Calculated properties

first transition state in the aqueous cleavage of the Hf-N bond of HfF3-NH2 (a cluster model of the oxidised surface of a nitride of Hf) by H2O2 (keeping its O-O bond), 3 further explicit waters, etchant at 1 mol/L, a path on which the metal first binds the new group; at this point: Hf-O forms / B3LYP-D4/C-PCM / Hf–N distance to the leaving group: 2.375 Å / magnitude of the imaginary vibrational frequency: 84 cm⁻¹ / length of the forming Hf–O bond: 2.965 Å / angle θ between the incipient bond and the bond to the leaving group (LG): 62 degrees